Simulation summary

As1 Te2 in P-3m1, No. 164 by HLE17 -> mean density of states in a window of roughly ±0.2 eV centred on E$_F$ 0.725 states/eV per atom
Pd2 Pt1 Te6(10-10) surface in R-3, No. 148, 8.1 Å thick layer by HISS -> mean density of states in a window of roughly ±0.2 eV centred on E$_F$ 0.357 states/eV per atom